Simulation summary

| Compound | Space group | System | Theory | Ionisation energy of the defect's deepest level with respect to the closer band edge [eV] |
|---|---|---|---|---|
| La6WO12 | R-3 | interstitial Mg | r2SCAN, against HSE06's band edges | 1.10 |
| cubic TiSrO₃ | - | interstitial copper atom | r2SCAN, against HSE06's band edges | 1.24 |